PBEsol run on H2HgSnO4 (Pmc21), +1% biaxial strain in the (001) plane finished: volume = 11.0 Å³/atom